Calculated properties

Formula & Case & Functional & Remark & ΔE$_{ads}$ (negative means binding) [eV] \\
\hline
PH$_3$ on clean β-Si$_3$N$_4$(0001) & molecular adsorption, coverage 0.67 nm⁻² & ωB97M-V//r²SCAN+rVV10 & not checked against measurements; the surface is metastable, as it has a lower form; at best metastable, as a reacted form is lower in r2SCAN+rVV10 & -1.79 \\